Be₀.₇Ta₀.₃O₁.₄₅ on 4H-SiC by r2SCAN (remark: a learned potential made the glass) -> insulator density 4.986 g/cm³, insulator's optical permittivity 3.233
Si₀.₇Sr₀.₃O₁.₂₄N₀.₃₁ on GaN by r2SCAN (remark: a learned potential made the glass) -> insulator density 3.085 g/cm³, insulator's optical permittivity 2.659
Zr₀.₉P₀.₁O₂.₀₅ on Si by r2SCAN (remark: a learned potential made the glass; this method failed its lab check) -> insulator density 4.773 g/cm³, insulator's optical permittivity 4.103
In₀.₆Sr₀.₄O₁.₃ on 4H-SiC by r2SCAN (remark: a learned potential made the glass) -> insulator density 5.531 g/cm³, insulator's optical permittivity 3.807
Nd₀.₆Ca₀.₄O₁.₃ on 1L MoS₂ by r2SCAN (remark: a learned potential made the glass; this method failed its lab check) -> insulator density 5.131 g/cm³, insulator's optical permittivity 3.711
Lu₂Zr₂O₇ on SiGe by r2SCAN (remark: a learned potential made the glass; this method failed its lab check) -> insulator density 7.230 g/cm³, insulator's optical permittivity 4.061
Y₀.₉Si₀.₁O₁.₅₅ on GaN by r2SCAN (remark: a learned potential made the glass) -> insulator density 4.807 g/cm³, insulator's optical permittivity 3.648
HfₓSi₁₋ₓO₂ (x = 0.9) on Ga₂AsP by r2SCAN (remark: a learned potential made the glass; this method failed its lab check) -> insulator density 8.129 g/cm³, insulator's optical permittivity 3.819